First-principles data

Q: What does HISS give for the Si dangling bond with one Ge, one O and one Si neighbour near the interface of HfO2/SiO2 on (001)-oriented Si0.75Ge0.25 strained to Si (0.6 Å into the Si0.75Ge0.25 from interface 1, the upper (001) face of Si0.75Ge0.25 against SiO2, total charge +1, reaction: Si-H + H on an anion → bare Si + H2) (remark: one path at one site in one model; the same calculation in HSE06 missed its lab check)?
A: The energy of the transition state relative to the neutral dangling bond alone, H2 in the gas and a hole at the valence edge of Si0.75Ge0.25 is -0.05 eV and the energy of the final state relative to the neutral dangling bond alone, H2 in the gas and a hole at the valence edge of Si0.75Ge0.25 is -0.30 eV.